DFT results

DD-RSH-CAM gives interstitial Co in 4H-SiC (space group P63mc) a r_min(Co–C), charge state q = +2 of 2.06 Å, a r_min(Co–Si), charge state q = +1 of 2.13 Å and a r_min(Co–C), charge state q = -1 of 1.99 Å.